DFT results

| Formula | Space group | Case | Method | Result |
|---|---|---|---|---|
| Ni7O8 | Fm-3m | - | r2SCANh | net magnetic moment 0.00 μB per atom |
| CrN | P-6m2 | (10-11) face | DFT-r2SCAN | surface energy 1.74 J/m² |